Simulation summary

1. gas-phase reaction TeMe(NH2) → TeMe + NH2: r²SCAN-D4//PBE0-D3(BJ) (remark: not checked against measurements; spin-orbit coupling is treated only roughly) bond dissociation enthalpy at 298 K 203.6 kJ/mol
2. gas-phase reaction Si(iPr)(OMe)3 → Si(OMe)3 + iPr: PBE0-D3(BJ) bond dissociation enthalpy at 298 K 353.4 kJ/mol, reaction entropy at 298 K and 1 bar 199 J/(mol K)
3. gas-phase reaction W(NtBu)2(NEtMe)2 → W(NtBu)2(NEtMe) + NEtMe: ωB97M-V//PBE0-D3(BJ) (remark: not checked against measurements) bond dissociation enthalpy at 298 K 344.5 kJ/mol, Gibbs energy of reaction at 298 K and 1 bar 282 kJ/mol, Gibbs energy of reaction at 500 K and 1 bar 238 kJ/mol, Gibbs energy of reaction at 700 K and 1 bar 193 kJ/mol
4. the gas-phase reaction Zr(NHiPr)(NMe2)3 → Zr(NMe2)3 + NHiPr: ωB97M-V//PBE0-D3(BJ) (remark: not checked against measurements) bond dissociation enthalpy at 298 K 399.3 kJ/mol, Gibbs energy of reaction at 298 K and 1 bar 343 kJ/mol, Gibbs energy of reaction at 500 K and 1 bar 301 kJ/mol, Gibbs energy of reaction at 700 K and 1 bar 260 kJ/mol